appearance of F⁺ from gaseous NbF5(NH3) under electron impact (co-products: NbF4(NH3) + 2 e⁻) by r2SCAN-D4//ωB97X-D3(BJ) (remark: not checked against measurements) → thermochemical threshold at 0 K 23.23 eV
amorphous HfSiO4, reaction Si-O + H2 → Si-H + H-O of one molecule with one Si-O bond, at the bond with the lowest transition state found by r2SCAN on r2SCAN+rVV10 geometries (remark: barely checked against measurements; a learned potential made the glass; probably about 0.2 eV too low, to judge by coupled cluster on molecules; the search is unsure in glasses with a metal; the attacked bond doesn't fully break) → barrier to reaction from the molecule's energetically most favourable state beside the bond 1.28 eV